Computed values

crystal	symmetry	theory	remark	mean electron effective mass [electron masses]
LiYPtSi	F-43m	MS2	-	0.49
Cs2TlIrCl6	Fm-3m	PBEsol	-	0.39
ZnPbHgSnS4	Pmm2	HSE06	doubtful: the gap is so narrow that the bands may be inverted	0.23
MgTiRhIn	F-43m	HSE06	-	0.97
MgZnK2F6	Fm-3m	r²SCAN	-	0.53
CaMoSe4	I41/a	TASK	-	0.85
Ba2PtH4	I4/mmm	LDA	-	0.50
Ag2PbSnS2Se2	C2	r²SCAN	doubtful	0.54